DFT results

r2SCAN predicts that an O atom (bonded to 3 In and 1 Ga; 2.76 Å from the defect) at an O vacancy (charge 0; the missing O was bonded to 2 In and 2 Ga; nearest metals Ga at 1.5 Å, Ga at 1.7 Å, In at 2.5 Å, In at 2.7 Å and In at 3.6 Å) in amorphous ternary oxide containing indium and gallium in a mole ratio of 3 to 1 (remark: not checked against measurements; a learned potential made the glass; with the core hole its sign may differ) has an initial-state O 1s binding-energy shift (relative to its element's mean in the defect-free film) of 0.48 eV and an initial-state O 1s binding-energy shift (relative to the same atom without the defect) of -0.07 eV.

r2SCAN predicts that an O atom (bonded to 1 In and 3 Zn; to 2 In and 3 Zn without the defect; 3.71 Å from the defect) at interstitial H (charge -1; as H on metal; nearest metals In at 1.8 Å, Zn at 2.2 Å, Zn at 2.5 Å, In at 2.7 Å and In at 3.0 Å) in amorphous ternary oxide containing indium and zinc in a mole ratio of 2 to 1 (remark: not checked against measurements; a learned potential made the glass; usually not the lowest form at this charge; includes a lasting rearrangement of the glass; without the cell's charged background, about 0.2 eV higher per unit of positive charge; with the core hole its sign may differ) has an initial-state O 1s binding-energy shift (relative to its element's mean in the defect-free film) of -0.06 eV and an initial-state O 1s binding-energy shift (relative to the same atom without the defect) of 0.05 eV.

r2SCAN gives an O atom (bonded to 3 In; to 3 In and 1 Zn without the defect; 2.47 Å from the defect) at an O vacancy with one H 2.5 Å away (charge -1; as H on metal; the missing O was bonded to 4 In; the metals nearest to the vacant site are In at 1.9 Å, In at 2.0 Å, In at 2.5 Å, In at 2.7 Å and Ga at 3.6 Å) in amorphous InGaZnO4 of low density (5.53 g/cm³) (remark: not checked against measurements; a learned potential made the glass; metals trap two of the electrons, and in HSE06 such forms are almost never as stable as charge +1; includes a lasting rearrangement of the glass; without the cell's charged background, about 0.2 eV higher per unit of positive charge; with the core hole its sign may differ) an initial-state O 1s binding-energy shift (relative to its element's mean in the defect-free film) of -0.34 eV and an initial-state O 1s binding-energy shift (relative to the same atom without the defect) of 0.02 eV.

r2SCAN predicts that an O atom (of a hydroxyl; neighbours Zn at 2.09 Å (which has 4 O), In at 2.19 Å (6 O), In at 2.34 Å (6 O); H at 0.986 Å; 0.99 Å from the defect) at interstitial H (charge +1; as a hydroxyl; nearest metals Zn at 2.4 Å, Zn at 2.4 Å, Zn at 2.6 Å, In at 2.6 Å and In at 2.9 Å) in amorphous ternary oxide containing indium and zinc in a mole ratio of 1 to 3 (remark: not checked against measurements; a learned potential made the glass; without the cell's charged background, about 0.2 eV higher per unit of positive charge; with the core hole its sign may differ) has an initial-state O 1s binding-energy shift (relative to its element's mean in the defect-free film) of 1.20 eV and an initial-state O 1s binding-energy shift (relative to the same atom without the defect) of 1.16 eV.

r2SCAN predicts that an O atom (bonded to 2 In and 1 Ga; 3.00 Å from the defect) at an O vacancy (charge 0; the missing O was bonded to 2 In and 1 Ga; nearest metals Ga at 1.6 Å, In at 1.9 Å, In at 2.6 Å, Ga at 3.1 Å and In at 3.6 Å) in amorphous In-Ga oxide (In:Ga = 2:1) (remark: not checked against measurements; a learned potential made the glass; with the core hole its sign may differ) has an initial-state O 1s binding-energy shift (relative to its element's mean in the defect-free film) of -0.12 eV and an initial-state O 1s binding-energy shift (relative to the same atom without the defect) of -0.13 eV.

r2SCAN gives an O atom (bonded to 1 In, 1 Ga and 1 Zn; 3.72 Å from the defect) at interstitial H (charge +1; as a hydroxyl; nearest metals Zn at 2.4 Å, Zn at 2.4 Å, Zn at 2.5 Å, In at 2.7 Å and Zn at 2.8 Å) in amorphous 1:1:2 indium-gallium-zinc oxide (remark: not checked against measurements; a learned potential made the glass; includes a lasting rearrangement of the glass; without the cell's charged background, about 0.2 eV higher per unit of positive charge; with the core hole its sign may differ) an initial-state O 1s binding-energy shift (relative to its element's mean in the defect-free film) of -0.23 eV and an initial-state O 1s binding-energy shift (relative to the same atom without the defect) of 0.11 eV.

r2SCAN predicts that an O atom (bonded to 1 In and 2 Ga; 1.69 Å from the defect) at interstitial H (charge +1; as a hydroxyl; nearest metals Ga at 2.5 Å, In at 2.6 Å, Ga at 2.6 Å, In at 2.7 Å and In at 2.8 Å) in amorphous In-Ga-Zn oxide (In:Ga:Zn = 3:2:1) (remark: not checked against measurements; a learned potential made the glass; without the cell's charged background, about 0.2 eV higher per unit of positive charge; with the core hole its sign may differ) has an initial-state O 1s binding-energy shift (relative to its element's mean in the defect-free film) of -0.09 eV and an initial-state O 1s binding-energy shift (relative to the same atom without the defect) of -0.04 eV.

r2SCAN gives an O atom (bonded to 3 In and 1 Zn; 2.23 Å from the defect) at an O vacancy holding two H (charge +2; as one H on metal and a hydroxyl; the missing O was bonded to 2 In and 1 Zn; nearest metals In at 1.8 Å, Zn at 2.5 Å, Zn at 2.7 Å, In at 2.8 Å and Zn at 3.2 Å) in amorphous 2:1:2 indium-gallium-zinc oxide (remark: not checked against measurements; a learned potential made the glass; the structure isn't a minimum in HSE06; includes a lasting rearrangement of the glass; without the cell's charged background, about 0.2 eV higher per unit of positive charge; with the core hole its sign may differ) an initial-state O 1s binding-energy shift (relative to its element's mean in the defect-free film) of 0.04 eV and an initial-state O 1s binding-energy shift (relative to the same atom without the defect) of -0.08 eV.

r2SCAN predicts that an O atom (bonded to 2 Ga and 1 Zn; 3.96 Å from the defect) (the lower in shift of 2 such) at interstitial H (charge -1; as a hydroxyl; nearest metals Ga at 2.5 Å, Zn at 2.5 Å, In at 3.0 Å, In at 3.0 Å and Ga at 3.0 Å) in amorphous 1:3:6 indium-gallium-zinc oxide (remark: not checked against measurements; a learned potential made the glass; it may ionize in a larger cell; metals trap two of the electrons, and in HSE06 such forms are almost never as stable as charge +1; without the cell's charged background, about 0.2 eV higher per unit of positive charge; with the core hole its sign may differ) has an initial-state O 1s binding-energy shift (relative to its element's mean in the defect-free film) of -0.09 eV and an initial-state O 1s binding-energy shift (relative to the same atom without the defect) of -0.47 eV.

r2SCAN gives an O atom (bonded to 1 In and 3 Zn; 2.69 Å from the defect) at an O vacancy (charge +2; the missing O was bonded to 1 In and 3 Zn; nearest metals Zn at 2.4 Å, Zn at 2.5 Å, Zn at 2.7 Å, Zn at 3.1 Å and In at 3.1 Å) in amorphous ternary oxide containing indium and zinc in a mole ratio of 1 to 5 (remark: not checked against measurements; a learned potential made the glass; includes a lasting rearrangement of the glass; without the cell's charged background, about 0.2 eV higher per unit of positive charge; with the core hole its sign may differ) an initial-state O 1s binding-energy shift (relative to its element's mean in the defect-free film) of 0.27 eV and an initial-state O 1s binding-energy shift (relative to the same atom without the defect) of 0.22 eV.

r2SCAN predicts that an O atom (bonded to 4 Zn; 3.43 Å from the defect) at interstitial H (charge +1; as a hydroxyl; nearest metals Ga at 2.5 Å, Zn at 2.6 Å, Zn at 2.7 Å, Ga at 2.8 Å and Zn at 3.0 Å) in amorphous ternary oxide containing gallium and zinc in a mole ratio of 1 to 2 (remark: not checked against measurements; a learned potential made the glass; includes a lasting rearrangement of the glass; without the cell's charged background, about 0.2 eV higher per unit of positive charge; with the core hole its sign may differ) has an initial-state O 1s binding-energy shift (relative to its element's mean in the defect-free film) of 0.17 eV and an initial-state O 1s binding-energy shift (relative to the same atom without the defect) of 0.10 eV.

r2SCAN predicts that an O atom (bonded to 4 Zn; 3.42 Å from the defect) at an O vacancy (charge +2; the missing O was bonded to 2 In and 2 Zn; nearest metals In at 2.2 Å, Zn at 2.2 Å, In at 2.3 Å, Zn at 2.8 Å and Zn at 3.4 Å) in amorphous ternary oxide containing indium and zinc in a mole ratio of 1 to 2 (remark: not checked against measurements; a learned potential made the glass; without the cell's charged background, about 0.2 eV higher per unit of positive charge; with the core hole its sign may differ) has an initial-state O 1s binding-energy shift (relative to its element's mean in the defect-free film) of -0.21 eV and an initial-state O 1s binding-energy shift (relative to the same atom without the defect) of -0.03 eV.

r2SCAN gives an O atom (bonded to 3 Ga; 2.63 Å from the defect) at an O vacancy holding two H (charge 0; as two H on metals; the missing O was bonded to 3 Ga; nearest metals Ga at 1.9 Å, Ga at 1.9 Å, Ga at 2.1 Å, Ga at 3.1 Å and Ga at 3.6 Å) in amorphous In-Ga oxide (In:Ga = 1:5) (remark: not checked against measurements; a learned potential made the glass; with the core hole its sign may differ) an initial-state O 1s binding-energy shift (relative to its element's mean in the defect-free film) of 0.04 eV and an initial-state O 1s binding-energy shift (relative to the same atom without the defect) of 0.17 eV.

r2SCAN predicts that an O atom (bonded to 1 In and 2 Ga; 2.70 Å from the defect) at an O vacancy holding two H (charge +2; as one H on metal and a hydroxyl; the missing O was bonded to 1 In and 2 Ga; nearest metals Ga at 1.9 Å, In at 1.9 Å, Ga at 3.1 Å, Ga at 3.2 Å and Ga at 3.6 Å) in amorphous In-Ga-Zn oxide (In:Ga:Zn = 2:3:1) (remark: not checked against measurements; a learned potential made the glass; includes a lasting rearrangement of the glass; without the cell's charged background, about 0.2 eV higher per unit of positive charge; with the core hole its sign may differ) has an initial-state O 1s binding-energy shift (relative to its element's mean in the defect-free film) of 0.13 eV and an initial-state O 1s binding-energy shift (relative to the same atom without the defect) of 0.16 eV.

r2SCAN predicts that an O atom (bonded to 1 Ga and 2 Zn; 3.25 Å from the defect) at interstitial H (charge -1; as a hydroxyl; nearest metals Zn at 2.2 Å, Zn at 2.3 Å, Zn at 2.4 Å, Zn at 2.5 Å and Zn at 2.8 Å) in amorphous ternary oxide containing gallium and zinc in a mole ratio of 1 to 1 (remark: not checked against measurements; a learned potential made the glass; metals trap two of the electrons; includes a lasting rearrangement of the glass; without the cell's charged background, about 0.2 eV higher per unit of positive charge; with the core hole its sign may differ) has an initial-state O 1s binding-energy shift (relative to its element's mean in the defect-free film) of -0.67 eV and an initial-state O 1s binding-energy shift (relative to the same atom without the defect) of -0.18 eV.

r2SCAN predicts that an O atom (bonded to 2 In and 2 Zn; 3.75 Å from the defect) at an O vacancy with one H 4.4 Å away (charge -1; as H on metal; the missing O was bonded to 3 In; the metals nearest to the vacant site are In at 1.5 Å, In at 2.2 Å, Ga at 2.5 Å, In at 2.7 Å and In at 3.5 Å) in amorphous 3:1:2 indium-gallium-zinc oxide (remark: not checked against measurements; a learned potential made the glass; it may ionize in a larger cell; metals trap two of the electrons, and in HSE06 such forms are almost never as stable as charge +1; includes a lasting rearrangement of the glass; without the cell's charged background, about 0.2 eV higher per unit of positive charge; with the core hole its sign may differ) has an initial-state O 1s binding-energy shift (relative to its element's mean in the defect-free film) of 0.41 eV and an initial-state O 1s binding-energy shift (relative to the same atom without the defect) of -0.05 eV.

r2SCAN gives an O atom (bonded to 2 In and 1 Ga; 3.88 Å from the defect) at an O vacancy holding two H (charge +2; as one H on metal and a hydroxyl; the missing O was bonded to 2 In and 2 Ga; nearest metals Ga at 2.0 Å, In at 2.3 Å, Ga at 2.3 Å, In at 3.0 Å and In at 3.3 Å) in amorphous ternary oxide containing indium and gallium in a mole ratio of 1 to 1 (remark: not checked against measurements; a learned potential made the glass; without the cell's charged background, about 0.2 eV higher per unit of positive charge; with the core hole its sign may differ) an initial-state O 1s binding-energy shift (relative to its element's mean in the defect-free film) of -0.83 eV and an initial-state O 1s binding-energy shift (relative to the same atom without the defect) of 0.01 eV.

r2SCAN predicts that an O atom (neighbours Ga at 1.88 Å (which has 4 O), Ga at 1.93 Å (4 O), In at 2.15 Å (5 O); 2.35 Å from the defect) at interstitial H (charge -1; as H on metal; nearest metals Ga at 1.6 Å, Ga at 1.8 Å, Ga at 2.9 Å, Ga at 3.1 Å and In at 3.2 Å) in amorphous In-Ga oxide (In:Ga = 1:2) (remark: not checked against measurements; a learned potential made the glass; usually not the lowest form at this charge; includes a lasting rearrangement of the glass; without the cell's charged background, about 0.2 eV higher per unit of positive charge; with the core hole its sign may differ) has an initial-state O 1s binding-energy shift (relative to its element's mean in the defect-free film) of -0.12 eV and an initial-state O 1s binding-energy shift (relative to the same atom without the defect) of -0.73 eV.

r2SCAN predicts that an O atom (bonded to 2 Ga and 1 Zn; 3.65 Å from the defect) at an O vacancy (charge +2; the missing O was bonded to 2 Ga and 2 Zn; nearest metals Ga at 2.2 Å, Ga at 2.4 Å, Zn at 2.5 Å, Zn at 2.8 Å and Ga at 3.4 Å) in amorphous Ga-Zn oxide (Ga:Zn = 5:1) (remark: not checked against measurements; a learned potential made the glass; without the cell's charged background, about 0.2 eV higher per unit of positive charge; with the core hole its sign may differ) has an initial-state O 1s binding-energy shift (relative to its element's mean in the defect-free film) of 0.15 eV and an initial-state O 1s binding-energy shift (relative to the same atom without the defect) of 0.25 eV.

r2SCAN gives an O atom (bonded to 4 In; 3.94 Å from the defect) at interstitial H (charge -1; as a hydroxyl; nearest metals Zn at 2.4 Å, In at 2.6 Å, In at 2.6 Å, In at 2.7 Å and In at 2.9 Å) in amorphous ternary oxide containing indium and zinc in a mole ratio of 5 to 1 (remark: not checked against measurements; a learned potential made the glass; metals trap two of the electrons, and in HSE06 such forms are almost never as stable as charge +1; includes a lasting rearrangement of the glass; without the cell's charged background, about 0.2 eV higher per unit of positive charge; with the core hole its sign may differ) an initial-state O 1s binding-energy shift (relative to its element's mean in the defect-free film) of 0.48 eV and an initial-state O 1s binding-energy shift (relative to the same atom without the defect) of 0.16 eV.

r2SCAN gives an O atom (neighbours Zn at 1.97 Å (which has 4 O), Zn at 1.97 Å (4 O), Zn at 2.03 Å (5 O), In at 2.26 Å (6 O); 3.99 Å from the defect) at an O vacancy holding one H (charge -1; as H on metal; the missing O was bonded to 4 In; nearest metals In at 1.5 Å, In at 2.1 Å, In at 2.2 Å, In at 2.5 Å and Zn at 3.7 Å) in amorphous 5:1:6 indium-gallium-zinc oxide (remark: not checked against measurements; a learned potential made the glass; it may ionize in a larger cell; metals trap two of the electrons, and in HSE06 such forms are almost never as stable as charge +1; without the cell's charged background, about 0.2 eV higher per unit of positive charge; with the core hole its sign may differ) an initial-state O 1s binding-energy shift (relative to its element's mean in the defect-free film) of -0.14 eV and an initial-state O 1s binding-energy shift (relative to the same atom without the defect) of -0.41 eV.

r2SCAN gives an O atom (bonded to 2 Ga and 1 Zn; 3.74 Å from the defect) at interstitial H (charge -1; as a hydroxyl; nearest metals Ga at 2.4 Å, Ga at 2.4 Å, Ga at 2.6 Å, Ga at 2.9 Å and Ga at 3.0 Å) in amorphous ternary oxide containing gallium and zinc in a mole ratio of 2 to 1 (remark: not checked against measurements; a learned potential made the glass; metals trap two of the electrons; includes a lasting rearrangement of the glass; without the cell's charged background, about 0.2 eV higher per unit of positive charge; with the core hole its sign may differ) an initial-state O 1s binding-energy shift (relative to its element's mean in the defect-free film) of 0.25 eV and an initial-state O 1s binding-energy shift (relative to the same atom without the defect) of -0.23 eV.

r2SCAN gives an O atom (bonded to 3 In; 2.75 Å from the defect) at interstitial H (charge -1; as a hydroxyl; nearest metals In at 2.5 Å, In at 2.6 Å, In at 2.8 Å, In at 2.9 Å and In at 3.0 Å) in In<sub>2</sub>O<sub>3</sub> in the amorphous phase (remark: not checked against measurements; a learned potential made the glass; it may ionize in a larger cell; metals trap two of the electrons, and in HSE06 such forms are almost never as stable as charge +1; includes a lasting rearrangement of the glass; without the cell's charged background, about 0.2 eV higher per unit of positive charge; with the core hole its sign may differ) an initial-state O 1s binding-energy shift (relative to its element's mean in the defect-free film) of -0.22 eV and an initial-state O 1s binding-energy shift (relative to the same atom without the defect) of -0.19 eV.

r2SCAN predicts that an O atom (bonded to 2 In and 1 Ga; 2.84 Å from the defect) at interstitial H (charge -1; as H on metal; nearest metals Zn at 1.7 Å, In at 1.8 Å, Ga at 2.8 Å, In at 3.3 Å and In at 3.4 Å) in amorphous 4:1:1 indium-gallium-zinc oxide (remark: not checked against measurements; a learned potential made the glass; usually not the lowest form at this charge; without the cell's charged background, about 0.2 eV higher per unit of positive charge; with the core hole its sign may differ) has an initial-state O 1s binding-energy shift (relative to its element's mean in the defect-free film) of -0.20 eV and an initial-state O 1s binding-energy shift (relative to the same atom without the defect) of -0.09 eV.